DFT results

[r2SCAN meta-GGA] Ca₃AuAl₃Ge₂ in P31m, neutral calcium vacancy defect, 27-atom host supercell, chemical potentials taken from the elemental phases: formation energy = 2.87 eV
[WC] MgCd₂ZnSe₄ in P-42m, neutral zinc on the cadmium site, 32-atom host supercell, chemical potentials taken from the elemental phases (remark: doubtful: it includes the strain energy of another functional's geometry): formation energy = 0.02 eV
[LAK] WTiIr₂O₈ in Cmm2, neutral iridium vacancy defect (site 2 of 2), 24-atom host supercell, chemical potentials taken from the elemental phases (remark: doubtful: it includes the strain energy of another functional's geometry): formation energy = 0.89 eV
[DFT (PBEsol)] Ca₂AuCu₃Ge₄ in P-4m2, neutral copper on the germanium site (site 3 of 3), 30-atom host supercell, chemical potentials taken from the elemental phases: formation energy = 1.34 eV
[HSE06 hybrid DFT] Sn2GeSi in P-3m1, neutral Ge-on-Sn antisite (next to 1 Ge and 3 Sn), 32-atom cell, from the pure elements (remark: doubtful: it includes the strain energy of another functional's geometry): formation energy = -0.24 eV
[r2SCAN+rVV10] W2SSeTe2 in P3m1, neutral S-on-Se antisite, 24-atom cell, from the pure elements: formation energy = -0.44 eV
[MACE-MPA-0 (machine-learned potential)] Ti₂MnIr₂CuGa₂ in P-4m2, neutral titanium on the copper site, 32-atom host supercell, chemical potentials taken from the elemental phases: formation energy = -0.33 eV
[HSE06 hybrid DFT] W3RhB3 in Cmcm, neutral W vacancy (15-fold site), 42-atom cell, from the pure elements (remark: doubtful: it includes the strain energy of another functional's geometry): formation energy = 2.96 eV
[GAM] CuMn₂Se₄ in Fd-3m, neutral selenium on the copper site, 28-atom host supercell, chemical potentials taken from the elemental phases (remark: doubtful: it includes the strain energy of another functional's geometry): formation energy = 1.76 eV
[BEEF-vdW] PtCu6Zn in P4/mmm, neutral Pt-on-Cu antisite (site 1 of 2), 32-atom cell, from the pure elements (remark: doubtful: it includes the strain energy of another functional's geometry): formation energy = -0.02 eV
[HSE06 hybrid DFT] Hf7TiC6N2 in Cm, neutral C-on-N antisite (site 2 of 2), 32-atom cell, from the pure elements (remark: doubtful: it includes the strain energy of another functional's geometry): formation energy = 1.70 eV
[DFT (PBEsol)] Sr₂AuAg₃Al₄ in P-4m2, neutral aluminum vacancy defect (site 2 of 3), 30-atom host supercell, chemical potentials taken from the elemental phases: formation energy = 1.34 eV
[rVV10] Hf₄ZrS₉Se in P3m1, neutral sulfur self-interstitial, 45-atom host supercell, chemical potentials taken from the elemental phases: formation energy = 1.14 eV
[HSE06 hybrid DFT] Y₆As₂SbBi₃ in P-1, neutral yttrium vacancy defect (next to 2 As, 3 Bi and 1 Sb), 36-atom host supercell, chemical potentials taken from the elemental phases (remark: doubtful: it includes the strain energy of another functional's geometry): formation energy = 5.06 eV
[DFT (PBEsol)] Mg₅VO₆ in C2/m, neutral fluorine interstitial defect, 36-atom host supercell, chemical potentials taken from the elemental phases: formation energy = -0.30 eV
[DFT (PBEsol)] KIBr₆ in P-1, neutral hydrogen interstitial defect, 24-atom host supercell, chemical potentials taken from the elemental phases: formation energy = 0.55 eV
[r2SCAN meta-GGA] alpha-BaZrP₂O₈, neutral oxygen vacancy defect (site 1 of 3), 36-atom host supercell, chemical potentials taken from the elemental phases: formation energy = 4.97 eV
[r2SCAN meta-GGA] WSn₃S₅Se₃ in Cm, neutral tungsten on the selenium site (site 2 of 3), 24-atom host supercell, chemical potentials taken from the elemental phases: formation energy = 3.91 eV
[SOGGA] Ba₃Ca₃As₂P₄ in P-62m, neutral arsenic self-interstitial, 36-atom host supercell, chemical potentials taken from the elemental phases (remark: doubtful: it includes the strain energy of another functional's geometry): formation energy = 0.64 eV
[r2SCAN+D3(BJ)] TlAu₃O₆ in C2/m, neutral thallium self-interstitial, 30-atom host supercell, chemical potentials taken from the elemental phases: formation energy = 2.35 eV
[DFT (PBEsol)] BaNbAs in P4/nmm, neutral arsenic vacancy defect, 48-atom host supercell, chemical potentials taken from the elemental phases: formation energy = 4.34 eV
[r2SCAN+D3(BJ)] In₄Ga₄S₃Se₅ in P3m1, neutral gallium self-interstitial, 48-atom host supercell, chemical potentials taken from the elemental phases (remark: doubtful: it includes the strain energy of another functional's geometry): formation energy = 1.66 eV
[SOGGA11] Ge₅Si₉C₂ in Pm, neutral silicon vacancy defect (site 8 of 9), 32-atom host supercell, chemical potentials taken from the elemental phases (remark: doubtful: it includes the strain energy of another functional's geometry): formation energy = 1.52 eV
[rVV10] WMoS₂Te₂ in Pm, neutral tungsten vacancy defect (site 1 of 2), 24-atom host supercell, chemical potentials taken from the elemental phases: formation energy = 2.77 eV